formula & symmetry & case & theory & remark & surface formation energy [J/m²] \\
\hline
MgNi4Th6N11 & Immm & (112) surface & r²SCAN+rVV10 & - & 1.7 \\
LaRhGe3(100) surface & Pm-3n, cubic & - & r2SCAN & - & 0.8 \\
Ho2ScNi2(11-20) surface & R-3, rhombohedral & spin-unpolarized & r2SCAN & - & 1.2 \\
CuHgTeBr & Pmma & (210) surface & r²SCAN+rVV10 & perhaps lowered by a distortion & 0.3 \\